{"formula": "a (10-13) grain boundary in Ru", "xc": "LDA (CP2K, on a learned potential's structure, mesh ang: 28, transmission mesh ang: 130)", "specific resistance [fΩ m²]": 0.312}
{"formula": "O on the Pd(111)-supported Ru monolayer with an interlayer of Pt (slab strained by +0.8%)", "xc": "BEEF-vdW (VASP, free layers: 2, k points: 12, layers: 4)", "O adsorption energy at 1/4 ML [eV]": -3.02}
{"formula": "O adsorbed on monolayer Pt on Ag(111) under +2% strain", "xc": "the mean of r²SCAN and BEEF-vdW", "O adsorption energy at 1/4 ML [eV]": -1.79, "upright O vibration at 1/4 ML [cm⁻¹]": 329, "energy of swapping the top two layers under oxygen [eV/atom]": 0.35}
{"formula": "atomic oxygen on a Re monolayer on Os/Re(0001) at a strain of +1%", "xc": "r²SCAN (our DFT code, free layers: 2, k points: 12, layers: 4)", "O adsorption energy at 1/4 ML [eV]": -3.85}
{"formula": "O on the Ru(0001)-supported Rh monolayer with an interlayer of Os (slab strained by +3%)", "xc": "r²SCAN (our DFT code, free layers: 3, k points: 12, layers: 6)", "O adsorption energy at 1/4 ML [eV]": -2.11, "change in work function at 1/4 ML [eV]": 0.56}
{"formula": "Ga for Ge in plane 4 (site 4, with 2 Ge and 2 Si as neighbours) at a contact of amorphous Ti0.50(Si,Ge)0.50 on Si0.5Ge0.5, sample 1", "xc": "a tunnelling model on HSE06 + SOC", "log10 of the contact resistivity in Ω cm²": -9.31}
{"formula": "insertion of AlCl into the H3CH2Si–Cl bond", "xc": "r²SCAN (PySCF)", "binding energy of the complex [kJ/mol]": 11.62}
{"formula": "C-doped Cu Σ5(210) grain boundary (interstitial site 1, 2× cell)", "xc": "r²SCAN (our DFT code, on a learned potential's structure, grain ang: 15, mesh ang: 48, relaxed ang: 10)", "segregation energy per defect [eV]": -0.9, "boundary energy [J/m²]": 0.53}
{"formula": "(10-14) GB in Ru with O inserted in interstice 1", "xc": "r²SCAN (our DFT code, on a learned potential's structure, coarse mesh)", "segregation energy per defect [eV]": -2.42}
{"formula": "a (10-11) grain boundary in Ru with O in hole 1 and C for its roomy atom and S for its tight atom", "xc": "r²SCAN (our DFT code, on a learned potential's structure)", "specific resistance [fΩ m²]": 1.712}
{"formula": "Ga for Si in plane 1 (site 3, with 4 Ti and 2 Si as neighbours) at a contact of amorphous Ti0.50Si0.50 on Si, sample 6", "xc": "HSE06 + SOC", "segregation energy from the bulk [eV]": -1.17, "shift of the electron barrier [eV]": 0.064}
{"formula": "a Σ17(530) grain boundary in Mo with O in hole 1 and O in hole 3", "xc": "r²SCAN (our DFT code, on a learned potential's structure)", "specific resistance [fΩ m²]": 1.361}
{"formula": "Ru Σ7(0001) twist grain boundary with O at interstitial site 1 and S substituted at the loose site", "xc": "r²SCAN (VASP, on a learned potential's structure, coarse mesh)", "segregation energy per defect [eV]": -1.67, "boundary energy [J/m²]": 0.0500}
{"formula": "P_Si at the a-Ti0.33Si0.67/Si contact (plane 3, site 1, 4 Si neighbours, sample 3)", "xc": "r²SCAN (VASP, relaxed)", "segregation energy from the bulk [eV]": -0.44, "shift of the electron barrier [eV]": -0.750, "volume added by the dopant [Å³]": -2.24}
{"formula": "(11-21) GB in Ru with S inserted in interstice 1", "xc": "r2SCAN", "segregation energy per defect [eV]": -0.98, "boundary energy [J/m²]": 0.27, "excess volume [Å]": 0.751, "specific resistance [fΩ m²]": 0.853}
{"formula": "As_Si at the a-Mo0.33Si0.67/Si contact (plane 3, site 1, 4 Si neighbours, sample 1)", "xc": "r2SCAN", "volume added by the dopant [Å³]": 2.91, "energy left once the dopant is taken out [eV]": 0.0011, "volume change left once the dopant is taken out, in size [Å³]": 0.13}
{"formula": "B hopping along Si⁰-Si²⁺-O at a Si(001)/SiO2 interface, model B (entry 20: Si-Si 2.36 Å, Si-O-Si 142°)", "xc": "r²SCAN (CP2K, relaxed, force limit: 0.015)", "formation energy relative to the atom in crystalline Si [eV]": 2.95}
{"formula": "S for Ge in plane 3 (site 3, with 3 Ge and 1 Si as neighbours) at a contact of amorphous Ti0.62(Si,Ge)0.38 on Si0.5Ge0.5, sample 4", "xc": "HSE06 + SOC", "segregation energy from the bulk [eV]": -1.43, "shift of the electron barrier [eV]": -0.430}
{"formula": "oxygen on a monolayer of Tc on Ir on Re(0001)", "xc": "r²SCAN (VASP, free layers: 3, k points: 16, layers: 6)", "O adsorption energy at 1/4 ML [eV]": -4.00, "change in work function at 1/4 ML [eV]": -0.07}
{"formula": "Si hopping along Si²⁺-Si³⁺-O at a Si(110)/SiO2 interface, model B (entry 9: Si-Si 2.30 Å, Si-O-Si 127°)", "xc": "r²SCAN (VASP, on a learned potential's structure, mesh: 2)", "formation energy relative to the atom in crystalline Si [eV]": 4.81}
{"formula": "a Σ13(510) grain boundary in W with P in hole 3", "xc": "HSE06 (VASP, on a learned potential's structure, coarse mesh)", "segregation energy per defect [eV]": -2.27, "boundary energy [J/m²]": 1.33}
{"formula": "B dopant occupying Si site 3 in plane 1 of an amorphous Ti0.50Si0.50 contact to Si (4 Ti and 2 Si nearest neighbors, sample 14)", "xc": "HSE06 + SOC", "segregation energy from the bulk [eV]": 0.44, "shift of the electron barrier [eV]": 0.130}
{"formula": "Sb for Si in the film (site 13, with 5 Ti and 4 Si as neighbours) at a contact of amorphous Ti0.33Si0.67 on Si, sample 4", "xc": "HSE06 + SOC", "segregation energy from the bulk [eV]": 0.77, "shift of the electron barrier [eV]": -0.110}
{"formula": "a Σ9(221) grain boundary in Rh with S in hole 1", "xc": "r2SCAN", "segregation energy per defect [eV]": -1.13, "boundary energy [J/m²]": 0.34, "excess volume [Å]": 0.683}